Simulation summary

| formula | space group | system | theory | remark | result |
|---|---|---|---|---|---|
| gaseous C2Cl4 | - | name: tetrachloroethylene | binary-encounter-Bethe (BEB) theory on G0W0 levels//ωB97X-D3(BJ) | not checked against measurements | total cross section for ionization by electron impact at 10 eV 0.0611 Å²; total cross section for ionization by electron impact at 12 eV 0.412 Å²; total cross section for ionization by electron impact at 15 eV 2.24 Å²; total cross section for ionization by electron impact at 20 eV 6.15 Å²; total cross section for ionization by electron impact at 30 eV 11.6 Å²; total cross section for ionization by electron impact at 50 eV 16.1 Å² |
| gaseous SiH2FBr | - | name: bromofluorosilane | binary-encounter-Bethe (BEB) theory on G0W0 levels//ωB97X-D3(BJ) | not checked against measurements | Maxwellian electron-impact ionization rate coefficient at T$_e$ = 2 eV 1.5e-16 m³/s; Maxwellian electron-impact ionization rate coefficient at T$_e$ = 3 eV 1.4e-15 m³/s; Maxwellian electron-impact ionization rate coefficient at T$_e$ = 5 eV 1.1e-14 m³/s; Maxwellian electron-impact ionization rate coefficient at T$_e$ = 10 eV 5.8e-14 m³/s |
| HF$_2$⁻ attack on a TaO(OH)$_2$-OTaO(OH)$_2$ cluster representing Ta$_2$O$_5$ with Ta–O bond rupture in aqueous medium | - | 1 further explicit water, etchant at 1 M, pathway in which the metal is attacked first by the new group | LC-ωPBE-D3(BJ)/SMD//B3LYP-D4 | this method missed its lab check; the metal has fewer neighbors than in many solids, so may react far more easily than its film; the metal may hold too few waters; with so few waters the barrier may be far off; ωB97M-V's barriers on metals are below measured ones; forms with a further bridge, which can be much lower, were left out | overall free-energy barrier ΔG‡ (25 °C, largest climb from the reactants or any earlier minimum) 63.0 kJ/mol; per-bond log10 TST rate (rate in s⁻¹) for 1 M etchant at T = 25 °C 1.8 |
| rhombohedral LaAlO3 | R-3c | Cr on Al's site, net spin 2 μB at charge +1 and 3 μB at charge 0 | HISS | - | ΔQ in the one-dimensional configuration coordinate diagram (+1/0) 1.61 amu^½ Å; maximum ionic displacement between the +1 and 0 charge states 0.09 Å |
| aqueous cleavage of the Si-Ge bond of SiH-Ge at a corner of a ten-atom cage cut from silicon and capped with H, as on a (111) face, with Si elsewhere (a cluster model of SiGe) by F⁻ | - | extra explicit waters: 3, etchant: 1 M, mechanism: associative | r2SCAN-D4/SMD//B3LYP-D4 | this method missed its lab check; ωB97M-V's barriers for Ge and SiGe are far above those from measured etch rates | overall free-energy barrier ΔG‡ (25 °C, largest climb from the reactants or any earlier minimum) 88.6 kJ/mol; per-bond log10 TST rate (rate in s⁻¹) for 1 M etchant at T = 25 °C -2.7 |
| unmodified titanium (0001) | - | ordered monolayer of the phosphonic acid C12H27O3P (R-PO(OH)2 → RPO3H* + ½ H2, R = dodecyl), coverage 3.85 molecules nm⁻², 2 per surface cell | BEEF-vdW on rev-vdW-DF2 geometries | not checked against measurements; r2SCAN+rVV10's magnetism here may be an artefact; a packing that reacted further is lower, so the layer may not last; without spin, though the layer may be magnetic | grafting energy per molecule from the vapour onto the ungrafted surface (favourable when negative) -4.09 eV |
| glassy Ga$_2$O$_3$ | - | O atom (bonded to 3 Ga; 3.06 Å from the defect) at an O vacancy (charge 0; the missing O was bonded to 3 Ga; nearest metals Ga at 1.4 Å, Ga at 1.7 Å, Ga at 2.3 Å, Ga at 3.3 Å and Ga at 3.4 Å) | HSE06 on r2SCAN geometries | such values missed their lab check; a learned potential made the glass; includes a lasting rearrangement of the glass | C_Q(¹⁷O) 5.16 MHz |
| aqueous cleavage of the Ge-O bond of Ge(GeH3)2(OH)-OGeH3 (a cluster model of germanium's native oxide) by H2O2 (keeping its O-O bond) | - | extra explicit waters: 3, etchant: 1 M, mechanism: associative | ωB97M-V/C-PCM//B3LYP-D4 | this method missed its lab check; in ωB97M-V/SMD it lies below a neighboring minimum, so is no barrier from that side | free energy of activation from the separated reactants to the first transition state at 25 °C (Ge–O bond formation with 2 hydrogen transfers) 91.8 kJ/mol; TS2 free energy referenced to the free reactants (H-transfer step, T = 25 °C) 88.4 kJ/mol |
| polar orthorhombic (Pca21) Hf0.75Zr0.25O2 with Mg on 3.12% of the cation sites and compensating vacancies on 1.56% of the O sites | - | stress-free, one quasi-random Hf23Zr8MgO63 cell | r2SCAN+rVV10 | - | theoretical density 9.146 g/cm^3; effective polar-mode frequency 308 cm-1 |
| I-substituted 2H-WS$_2$ (P63/mmc, 2.08% of S replaced, N_I = 7.7×10²⁰ cm⁻³) | - | layered bulk, neutral dopants in a periodic supercell, undoped r2SCAN+rVV10 lattice parameters, without SOC | LAK on r2SCAN+rVV10 geometries | not checked against measurements; its carriers are neither clearly free nor bound | electron–dopant scattering potential (rms matrix element × cell volume) for states 0.66 Å⁻¹ apart and 0.00 eV from the band edge 63 eV Å³ |
| reaction Ti(N(CH$_3$)$_2$)2(NH$_3$)Cl$_2$* → Ti(N(CH$_3$)$_2$)2(NH$_2$)Cl$_2$* + H* on N/Ti-terminated TiN(100) | - | - | rev-vdW-DF2 | this method puts whole depositions too far uphill | reaction energy for separately adsorbed reactants and products 0.47 eV |
| an extra N atom in amorphous TiN | - | mean over cells, without zero-point energy | RPBE on rescaled r2SCAN geometries | not checked against measurements; exchange with the host's own atoms wasn't searched, and may be easier; for H in metallic glasses such barriers are mostly above the measured ones; a learned potential made the glass | permeation activation energy (per atom, referenced to gas-phase N$_2$) 1.64 eV |
| AlN(0001) covered with ¾ F per top-layer Al | - | recoil ejection of AlF from the surface, kick along the outward surface normal applied to AlF as a unit, bridging ligands included, 3 Al-N, 1 Al-F and 1 F-Al surface bonds, Al 1.69 Å beneath the topmost atom, 1.00 nm² supercell, T = 0 K | r2SCAN+rVV10 on r2SCAN geometries | not checked against measurements | single-point removal energy of neutral AlF with no geometry optimization 12.09 eV |
| bixbyite-phase Y$_2$O$_3$(111) after hydroxylation, with 3.1 OH/nm² in bridging positions | - | surface Y atom (bonded to 6 O, and to O of the adsorbate; 1.5 Å below the adsorbate-free surface's top heavy atom) beside reacted acetic acid (split into C2H3O2 (on Y) and H (on O)), surface coverage 0.52 nm⁻² | r2SCAN+rVV10 | other products may be lower | Y-O bond length (min) 2.22 Å; maximum Y–O bond length 2.94 Å; yttrium–oxygen bond distance to the adsorbate 2.62 Å |
| non-crystalline In–Ga–Zn oxide with [In]:[Ga]:[Zn] = 3:2:1 | - | O atom (bonded to 3 In and 1 Zn at 2.03 to 2.25 Å), melt-quench model no. 5, without defects | HSE06 on r2SCAN geometries | such values missed their lab check; a learned potential made the glass; the sign means little, as η is near 1 | C_Q(¹⁷O) -1.88 MHz |
| reaction Ru(EtCp)(dmpd)(g) + CH3OH(g) → Ru(s) + Hdmpd(g) + EtCpH(g) + HCHO(g) | - | EtCpH: 1-ethylcyclopentadiene, Hdmpd: 2,4-dimethyl-1,3-pentadiene, dmpd: 2,4-dimethylpentadienyl | CCSD(T) with measured sublimation enthalpies | - | change in enthalpy on reaction, ΔH, at 298 K 0.74 eV |
| solid Fe(C8H7)(C5H5) (C8H7 has SMILES CC#Cc1ccc[cH-]1) | - | molecular crystal, space group P-1, 4 formula units per primitive cell | rev-vdW-DF2 | this method missed its lab check on differences between like compounds; melting and decomposition are ignored; this method overstates metal-organics' vapor pressures, on average over tenfold; this functional's sublimation energies depend on the pseudopotentials | decimal logarithm of the saturated vapour pressure in Pa at 25 °C -0.7; decimal logarithm of the saturated vapour pressure in Pa at 75 °C 1.7; decimal logarithm of the saturated vapour pressure in Pa at 125 °C 3.4; sublimation temperature T$_{sub}$ at a vapour pressure of 1 mmHg 360 K |
| AlF$_2$ on the Al/Ru-terminated (110) surface of RuAl | - | - | RPBE//rev-vdW-DF2 | the same calculation in rev-vdW-DF2 missed its lab check | E$_f$ [reference phases: Al(s), HF(g), H$_2$(g)] -3.47 eV |
| F-covered monoclinic ZrO$_2$($\bar{1}$11), 18.0 F atoms/nm² | - | reaction Zr(CH3CN)* + 4 F* → Zr vacancy + ZrF4(CH3CN)(g) at a top Zr atom (originally bonded to 6 F; already out on the surface, 6.4 Å from its lattice site), after surface restructuring, in a cell of 1.33 nm² | HSE06-D3(BJ)//r2SCAN+rVV10 | not checked against measurements; includes a rearrangement of the surface; the surface has many rebuilt forms, and lower ones may exist; the surface is metastable, as it has a lower form | energy change on desorption of the etch product 3.13 eV |
| Rh(111) (clean surface) | - | Cl atom (bonded to 3 Rh of the surface) of the adsorbed product of the step SiCl4 → SiCl3* + Cl*, surface coverage 1.01 nm⁻² | r2SCAN ΔSCF on r2SCAN+rVV10 geometries | not checked against measurements; the product may have lower forms | ΔBE(Cl 2p3/2) vs. Cl bonded to Si in SiCl$_4$(g) (adsorbate-free surface work function Φ added) -3.02 eV; Cl 2p3/2 BE shift, initial-state part (adsorbate-free surface WF added, reference: Cl bonded to Si in gas-phase SiCl$_4$) 0.55 eV; electronic relaxation part of the work-function-corrected chlorine 2p3/2 XPS shift vs. Cl attached to Si in SiCl$_4$ vapour (Φ of the adsorbate-free surface added) -3.57 eV |
| sapphire (aluminium oxide) | - | Ga$_{Al}$–C$_{O}$ complex, charge +3, spin 1/2, about C1 symmetry, nucleus: Ga with 5 O at 1.91 to 2.05 Å and 1 C at 2.12 Å, part of the defect, 2.12 Å from the atom with the most spin | r2SCAN on HSE06 geometries | the isotropic part lacks core polarization; in a test radical the isotropic part was over 25% off the all-electron value | A$_{iso}$(⁶⁹Ga) 78.4 MHz; anisotropic part (A∥ − a$_{iso}$)/2 of the ⁶⁹Ga hyperfine interaction 18.0 MHz |
| F⁻ attack on a GeH$_2$(SiH$_3$)-OH cluster representing SiGe with Ge–O bond rupture in aqueous medium | - | extra explicit waters: 3, etchant: 1 M, mechanism: associative | ωB97M-V/C-PCM//B3LYP-D4 | this method missed its lab check; no saddle was found, so a constrained structure stands in for it | ΔG‡(TS1) vs. separated reactants (Ge–F formation, 25 °C) 60.7 kJ/mol; Gibbs free energy of TS2 (Ge–O bond cleavage with H transfer) relative to the separated reactants at 25 °C 89.1 kJ/mol |
| amorphous SiO$_2$ with 4.1 OH/nm² | - | band of the bend of OH bonded to Si (mixed with the Si-O stretch of OH bonded to Si; 3 modes per cell) at the reacting site after the step O-H* + O-HfBr3* → (O)2HfBr2* + HBr (earlier: HfBr4 binds at O-H and loses Br as HBr), in-plane cell area of 1.5 nm² | PBEsol | not checked against measurements; one small patch, and a learned potential made the glass; the product may have lower forms; less sure, as it couples to atoms that were held; rough, from few k-points | IR band intensity per simulation cell (sum over both field directions parallel to the surface) 1300 km/mol |
| hafnium(IV) silicate | I4$_1$/amd | La$_{Hf}$, charge +1, spin 1, about C1 symmetry, nucleus: Si with 4 O at 1.60 to 1.65 Å, 1.65 Å from the atom with the most spin, mean of 2 alike | DD-PBE0 on HSE06 geometries | the defect's images may have set the spin's place | ∫(ρ↑ − ρ↓) dV over the atom's Voronoi cell -0.008 electrons |
| a-In-Ga-O (cation ratio In:Ga = 2:1) | - | O atom (bonded to 2 In and 1 Ga; 3.78 Å from the defect) at interstitial H (charge -1; as a hydroxyl; nearest metals In at 2.6 Å, In at 2.6 Å, Ga at 2.8 Å, Ga at 2.9 Å and In at 2.9 Å) | HSE06 on r2SCAN geometries | such values missed their lab check; a learned potential made the glass; it may ionize in a larger cell; metals trap two of the electrons, and in HSE06 such forms are almost never as stable as charge +1; includes a lasting rearrangement of the glass | C_Q(¹⁷O) 5.33 MHz |
| gaseous In(O)H | - | name: hydridooxoindium | binary-encounter-Bethe (BEB) theory on G0W0 levels//ωB97X-D3(BJ) | not checked against measurements | total cross section for ionization by electron impact at 10 eV 0.131 Å²; total cross section for ionization by electron impact at 12 eV 0.678 Å²; total cross section for ionization by electron impact at 15 eV 1.56 Å²; total cross section for ionization by electron impact at 20 eV 2.95 Å²; total cross section for ionization by electron impact at 30 eV 4.75 Å²; total cross section for ionization by electron impact at 50 eV 6.50 Å² |
| Mo(110) (clean surface) | - | C atom (in CH3Si; bonded to 3 H and Si) of reacted SiMeCl3 (split into CH3Si (on Mo) and 3 × Cl (on Mo)), surface coverage 0.89 nm⁻² | r2SCAN+rVV10 | other products may be lower | d(C–H) 1.09 Å; d(C–Si) 1.88 Å; vertical distance above the highest heavy atom of the adsorbate-free surface 3.7 Å |
| Bi interstitial in a-Ru$_{50}$Ti$_{50}$ | - | seeded in the largest open-volume sites and relaxed, site-averaged | r2SCAN | this method missed its lab check; a learned potential made the glass; other atoms move most in some hops; single hops understate the barrier to diffusion | smallest single-jump activation barrier 0.78 eV |
| clean InSb(110) | - | reaction GaCl3(g) → GaCl2* + Cl* (dissociative adsorption; GaCl2 goes to the Sb atom and Cl to the In atom) at two bonded surface atoms (bare In and bare Sb), 1.80 nm² cell | transition-state theory on RPBE//r2SCAN+rVV10 | r2SCAN+rVV10 missed its lab check on barriers | log k (base 10, s⁻¹) referenced to the adsorbed state, T = 300 °C 7.0; log k (base 10, s⁻¹) referenced to the adsorbed state, T = 400 °C 7.9; log k (base 10, s⁻¹) referenced to the adsorbed state, T = 500 °C 8.5 |
| (100)-oriented anatase TiO$_2$/SnO$_2$ superlattice | - | 2 and 1 cation planes in turn, stress-free, space group Imma | r2SCAN+rVV10 | not checked against measurements | average distance from Ti to its bonded neighbors 1.962 Å; min. Ti bond length 1.889 Å; Ti-site ECoN 5.9; maximum displacement d$_{max}$ of Ti from its ideal site 0.07 Å; average distance from Sn to its bonded neighbors 2.023 Å; min. Sn bond length 1.993 Å |
| a-Ga-Zn-O (cation ratio Ga:Zn = 5:1) | - | O atom (bonded to 2 Ga and 1 Zn; 3.00 Å from the defect) at interstitial H (charge -1; as H on metal; nearest metals Ga at 1.5 Å, Ga at 2.5 Å, Ga at 2.8 Å, Ga at 2.9 Å and Ga at 2.9 Å) | LAK on r2SCAN geometries | such values missed their lab check; a learned potential made the glass; usually not the lowest form at this charge; includes a lasting rearrangement of the glass; the sign means little, as η is near 1 | C_Q(¹⁷O) 4.36 MHz |
| amorphous Ga-Zn oxide (Ga:Zn = 1:5) | - | Zn atom (bonded to 4 O; 3.43 Å from the defect) at interstitial H (charge -1; as H on metal; nearest metals Zn at 1.6 Å, Zn at 1.6 Å, Zn at 2.8 Å, Zn at 2.9 Å and Zn at 3.2 Å) | HSE06 on r2SCAN geometries | such values missed their lab check; a learned potential made the glass; usually not the lowest form at this charge; includes a lasting rearrangement of the glass | C_Q(⁶⁷Zn) 25.3 MHz |